Simulation summary

DFT-LDA gives Pt replacing Si in chalcopyrite zinc silicon phosphide (space group I-42d) (1 out of 10) (remark: doubtful: it includes the strain energy of another functional's geometry) an energy of substitution of 1.55 eV.
r²SCAN gives vanadium replacing Ni in Cu3Au-type MnNi3 (1 out of 24) (remark: doubtful) an energy of substitution of 0.10 eV.
SOGGA gives Sn substituting for As (next to 4 Ga) in InGaAsSb (space group P-4m2) (1 in 8) (remark: doubtful: it includes the strain energy of another functional's geometry) an energy of substitution of 0.67 eV.
HSE gives S replacing O (site 2 of 8) in Ga3AlSiO8 (space group Cm) (1 out of 16) (remark: doubtful: it includes the strain energy of another functional's geometry) an energy of substitution of 4.58 eV.
r²SCAN gives As replacing Al in niobium aluminum carbide Nb3Al2C (space group P4_132) (1 out of 8) (remark: doubtful) an energy of substitution of 0.78 eV.
r2SCAN+D3(BJ)-ATM predicts that Au replacing Tl in Y-Pd-Tl compound YPdTl (space group P31m) (1 out of 9) has an energy of substitution of -0.33 eV.
optPBE-vdW gives S replacing N (site 1 of 2) in Ti8CN3 (space group P-4m2) (1 out of 6) (remark: doubtful: it includes the strain energy of another functional's geometry) an energy of substitution of 2.28 eV.
PET-MAD-S 1.6 (machine-learned potential) predicts that Y replacing Ba (next to 5 Ba and 4 Ga) in Ba-Au-Ga compound Ba4AuGa (space group P4/mmm) (1 out of 16) has an energy of substitution of 0.17 eV.
r²SCAN gives S replacing B (6-fold site) in ruthenium boride Ru2B3 (space group P6_3/mmc) (1 out of 24) an energy of substitution of 2.45 eV.
r2SCAN+rVV10 gives As substituting for Sb (next to 1 Co, 1 Rh and 2 Sb) in RhCo3Sb12 (space group R-3) (1 in 24) (remark: doubtful: it includes the strain energy of another functional's geometry) an energy of substitution of 0.06 eV.
rMS-RPBEl gives Y replacing Au in A15 Ta3Au (1 out of 8) (remark: doubtful: it includes the strain energy of another functional's geometry) an energy of substitution of 2.54 eV.
MACE-MPA-0 (machine-learned potential) gives W replacing Sn (5-fold site) in ZrSnS3Se (space group P1) (1 out of 4) (remark: doubtful: it includes the strain energy of another functional's geometry) an energy of substitution of -0.05 eV.
r²SCAN gives Ge replacing Ir in A15 V3Ir (1 out of 8) an energy of substitution of 0.94 eV.
GGA-PBEsol gives Sb substituting for Se in CsHSe (space group R3m) (1 in 16) an energy of substitution of 2.54 eV.
r²SCAN gives Ag replacing Zn in Ca-Pt-Zn compound Ca3Pt7Zn2 (space group C2/m) (1 out of 6) an energy of substitution of 1.26 eV.
GGA-PBEsol predicts that Ir replacing Co in Fe-Co-Ni compound Fe6CoNi5 (space group P4/mmm) (1 out of 4) has an energy of substitution of -0.04 eV.
DFT-LDA gives Ga replacing Pt in Sr-Pt-Pd compound Sr2PtPd3 (space group R-3m) (1 out of 4) (remark: doubtful: it includes the strain energy of another functional's geometry) an energy of substitution of -0.10 eV.
r²SCAN predicts that Sb replacing Se (site 4 of 4) in 4M-yttrium fluoroselenide (1 out of 16) has an energy of substitution of 3.76 eV.
r²SCAN gives Mg substituting for Ag (next to 10 Ag and 2 Pd) in Pd2Ag7 (space group P-31m) (1 in 21) an energy of substitution of -0.57 eV.
BEEF-vdW predicts that Si replacing Ga in Zr-Au-Ga compound ZrAuGa (space group Pnma) (1 out of 8) (remark: doubtful: it includes the strain energy of another functional's geometry) has an energy of substitution of -0.22 eV.
rev-vdW-DF2 gives C substituting for N in Y2InN (space group R-3m) (1 in 7) (remark: doubtful: it includes the strain energy of another functional's geometry) an energy of substitution of 2.62 eV.
r²SCAN gives Au substituting for Ni (11-fold site) in Ni6HfGe4 (space group P-6m2) (1 in 18) an energy of substitution of 1.23 eV.
r²SCAN gives Se replacing Te (site 1 of 5) in lead mercury telluride Pb7HgTe8 (space group Pmmm) (1 out of 16) an energy of substitution of -0.25 eV.
MACE-MPA-0+D3(BJ) (machine-learned potential) gives Ge substituting for Bi (site 4 of 4) in Bi4STe5 (space group P1) (1 in 12) an energy of substitution of 0.34 eV.